First-principles data

| crystal | symmetry | system | theory | remark | ΔE_sub [eV] |
|---|---|---|---|---|---|
| magnesium metavanadate | C2/c | indium on the magnesium site, 1 out of 4 | rMS-RPBEl | doubtful: it includes the strain energy of another functional's geometry | 3.4 |
| Cu₂ZnSnSSe₃ | P1 | lead on the tin site, 1 out of 4 | DFT-r2SCAN | - | 0.6 |
| Co₂AlSi₂ | P3̄m1 | arsenic on the silicon site, 1 out of 18 | DFT-r2SCAN | - | 1.0 |
| Cu₂Al₃ | P3̄m1 | magnesium on the aluminum site (11-fold site), 1 out of 18 | r2SCAN+SOC | doubtful: it includes the strain energy of another functional's geometry | 0.0 |
| ScAu₂Zn | Fm3̄m | tantalum on the scandium site, 1 out of 8 | SG4 | - | 2.1 |
| Fe3Te4 | R-3 | S substituting for Te (3-fold site), 1 in 16 | DFT-PBEsol | - | -0.6 |
| TaNb2AlB8 | P6/mmm | S substituting for B (site 2 of 2), 1 in 32 | DFT-HSE06 | - | 4.2 |
| In₇Sn₅ | Pmm2 | cadmium on the tin site (next to 6 In and 6 Sn), 1 out of 15 | DFT-HSE06 | - | -0.1 |